compound, symmetry, system, functional, remark, result
(10-10) La2CrAl3 surface, "P6_3/mmc, no. 194", 4.9 Å film, GGA-PBEsol, -, E_vac − E_F 2.81 eV
Ba2SiSe5, "Cm, no. 8", "neutral Se vacancy (site 3 of 4), 32-atom cell, from the pure elements", LDA, doubtful: it includes the strain energy of another functional's geometry, formation energy E_f 0.37 eV
(100) TaCo3 surface, "I4/mmm, no. 139", 3.6 Å film, r²SCAN, doubtful, E_vac − E_F 4.16 eV
(001) V3Ru surface, "Cmcm, no. 63", 8.4 Å film, GGA-PBEsol, -, electronic DOS in a window of about ±0.2 eV centered on the Fermi energy 1.054 states/eV per atom
Ga3Al3As2Sb4, "Pmm2, no. 25", "neutral Ga-on-Sb antisite defect (site 1 of 3), 24-atom cell, from the pure elements", GGA-PBEsol, doubtful, formation energy E_f 1.44 eV
ordered MoSe1.25Te0.75, "P1, no. 1", "I dopant on a Te site (site 1 of 3), 1 in 6", PET-OMat-S+D3(BJ) (machine-learned potential), -, ΔE_sub 0.35 eV
HfPtS2Se2, P-3m1, "I substituting for Se, 1 in 8", rev-vdW-DF2, -, ΔE_sub 0.60 eV
CuZnAs, "F-43m, no. 216", "Cd dopant on a Zn site, 1 in 8", r²SCAN, -, electronic DOS in a window of about ±0.4 eV centered on the Fermi energy 0.222 states/eV per atom